First-principles data

Crystal & Space group & System & Theory & Remark & Result \\
\hline
ZrIrAgIn & F-43m & - & PBEsol & - & N(E) within ~0.2 eV of E$_{F}$ 0.714 states/eV per atom; avg. Fermi velocity v$_{F}$ 3.749 10⁵ m/s \\
orthorhombic Rb$_{2}$MgICl$_{3}$ & Immm, No. 71 & - & r²SCAN & - & electron band mass 0.40 m_0 \\
SrGaPO & P3m1 & - & PBEsol & - & elastic constant C$_{13}$ 43.48 GPa; elastic constant C$_{33}$ 108.3 GPa; elastic constant C$_{44}$ 37.56 GPa; Poisson's ratio ν$_{H}$ in the Hill approximation 0.272; longitudinal sound speed in the polycrystalline material 5.372 km/s; shear sound speed (polycrystalline) 3.008 km/s \\
orthorhombic MgAs$_{2}$ & Pna2$_{1}$, No. 33 & - & LDA & doubtful & ⟨ε$_{∞}$⟩ 9.467; n$_{avg}$ (long-wavelength limit, mean over directions) 3.077 \\
tetragonal Gd$_{3}$HfO & P-4m2, No. 115 & - & PBEsol & - & ρ$_{calc}$ 10.12 g/cc; average distance from each atom to its closest neighbor 2.588 Å; lattice parameter along the a axis 4.784 Å; c lattice constant 4.779 Å; average distance from the Hf site to its 12 nearest neighbors 3.381 Å \\
trigonal SrRuTeO$_{6}$ & P312, No. 149 & at 5 GPa & vdW-DF2 & - & calculated energy gap 0.00 eV \\
trigonal Cd$_{3}$Zn$_{3}$SeTe$_{5}$ & P3m1, No. 156 & +1% uniaxial deformation along [0001] & HSE06 & - & calculated energy gap 1.14 eV \\
LiYSe2 & I41/amd & on the lattice of LiYS2 & r²SCAN & - & average distance from each atom to its closest neighbor 2.714 Å; average distance from the Se site to its 6 nearest neighbors 2.738 Å \\